Simulation summary

1. Al(CH3)2Cl* dissociation to Al(CH3)Cl* and CH3* on Al-precovered, Al-terminated RuAl(100) (14.9 added atoms/nm²), 1.07 nm² cell: harmonic transition-state theory on r²SCAN+rVV10//rev-vdW-DF2 (remark: the same calculation in rev-vdW-DF2 missed its lab check on clean surfaces' barriers; the barrier may be too high, as the path starts above the reactants' lowest state; the layer is metastable; no saddle was found on the path; may be too fast, as any rise to the separated fragments isn't counted) lg(k_fwd/s⁻¹) at 200 °C 10.1, lg(k_fwd/s⁻¹) at 300 °C 10.6, lg(k_fwd/s⁻¹) at 400 °C 11.1, log10 γ at 300 °C, γ = reaction probability per gas-surface collision 0.0